compound; space group; functional; result
Na2PaSb2Se6; C2/m; HSE06; computed band gap 1.62 eV
KCeCoF6; P-31c; r²SCAN+U; "mean Bader effective charge Q_B of K 0.91 e; mean Bader effective charge Q_B of Ce 2.33 e; mean Bader effective charge Q_B of Co 1.54 e; mean Bader effective charge Q_B of F -0.80 e"
Rb₃TaPoSe₃; R3m, rhombohedral; HSE06; "computed lowest direct bandgap 2.77 eV; computed E_g (with SOC) 2.30 eV; computed lowest direct bandgap including spin-orbit interaction 2.30 eV"
UGeS; P4/nmm; r2SCAN; magnetic moment per atom 0.00 μ_B/atom
Ba₂AuBi₅; I4mm, tetragonal; r²SCAN+rVV10; "mean Bader effective charge Q_B of Ba 1.24 e; mean Bader effective charge Q_B of Au -0.73 e; mean Bader effective charge Q_B of Bi -0.35 e"
Sr₈RhAu₂; C2/m, monoclinic; r2SCAN; density of electronic states at ε_F 0.64 per eV per atom
FrBa₂Ni₂F₉; R3m, rhombohedral; r²SCAN+U shifted to the HSE06 gap; "n(0) 1.60; optical dielectric constant 2.57; index of refraction at 589 nm 1.61; long-wavelength birefringence 0.002; birefringence at 589 nm 0.002; Abbe number V_d 76"
Cs2TlSb; P21/m; HSE06; computed band gap 0.83 eV
CaYMn₂O₆; Pmc2₁, orthorhombic; r²SCAN+U; "V_zz(Ca) -2.55 ×10²¹ V/m²; η_Q(Ca) 0.26; Ca quadrupolar coupling magnitude 2.51 MHz; frequency of the uppermost Ca NQR line 0.535 MHz; V_zz(Y) -5.29 ×10²¹ V/m²; η_Q(Y) 0.60"
Sc4Co; I41/amd; r2SCAN; "ε_1 at 633 nm 2.5; ε_2 at 633 nm 18"
Y₆Cu₂Al; Immm, orthorhombic; r2SCAN; "elastic modulus c11 86.3 GPa; elastic modulus c12 36.6 GPa; elastic modulus c13 47.1 GPa; elastic modulus c22 98.4 GPa; elastic modulus c23 33.8 GPa; elastic modulus c33 87.5 GPa"
TlPuO₂(CO₃); P6₃/mmc, hexagonal; r²SCAN+U; magnetic moment per atom 0.00 μ_B/atom